Hf3RuCN3 (Pm-3m), in the Hf3ZrCN3 lattice | DFT (r2SCAN) | average nearest-neighbor distance 2.285 angstrom | ⟨dNN⟩ (Ru site, 6-fold coordination) 2.285 angstrom
SnSi2 (C2/m), in the GeSi2 lattice | DFT (r2SCAN) | average nearest-neighbor distance 2.309 angstrom | ⟨dNN⟩ (Sn site, 4-fold coordination) 2.514 angstrom
VRu5 (Cmmm), in the VNi5 lattice | DFT (PBEsol) | average nearest-neighbor distance 2.451 angstrom | ⟨dNN⟩ (Ru site, 12-fold coordination) 2.468 angstrom
TiPtSSe3 (P3m1), in the ZrPtSSe3 lattice | r2SCAN+D3(BJ) | average nearest-neighbor distance 2.516 angstrom | ⟨dNN⟩ (Ti site, 6-fold coordination) 2.544 angstrom